crystal; space group; case; method; remark; result
Pb3SnSeTe3; P4/mmm; +1% biaxial strain in the (001) plane; hybrid DFT (HSE06); -; calculated lowest direct bandgap 0.242 eV
trigonal Fe3As2; P-3m1; -; DFT-PBEsol; without LO-TO splitting; highest Γ-point phonon frequency 335 cm^-1
tetragonal HfTaCd; P4/nmm; in the HfTaAg lattice; hybrid DFT (HSE06); -; calculated band gap 0.00 eV
tetragonal Pt2Pd3; I4/mmm; (110) in-plane biaxial strain of +0.5%; EAM (force field); -; cell volume per atom 14.8 Å³/atom
trigonal ZrNb2ReS8; P3m1; +1.6% biaxial strain parallel to (0001), zero out-of-plane strain; rVV10; doubtful; magnetization M 0.09 μB/atom
trigonal Na2CdSe2; P3m1; -; BLYP; -; m_h* (harmonic average over directions) 0.305 m_0
In2Al3N3P2; R3m; on the lattice of Ga2Al3N3P2; r²SCAN+SOC; -; density of states within about 0.2 eV of the Fermi energy 0.091 states/eV per atom
orthorhombic Si3C; Imm2; -; GFN1-xTB (tight binding); -; density of states within about 0.2 eV of the Fermi energy 0.240 states/eV per atom